First-principles data

[PBEsol (partly with r²SCAN force constants) + T-matrix and Boltzmann transport] ZnInGaO4 (R3m), Y on Zn's site, ordered model, charge +1, no free-carrier scattering, 1e20 defects/cm³, 300 K, relaxation-time approximation (remark: the same calculation in r2SCAN missed its lab check on dopants that give free carriers; the defect's scattering is probably a little low; the real, disordered material conducts heat much less well): phonon mean free path (below which 50% of the heat is carried) = 180 nm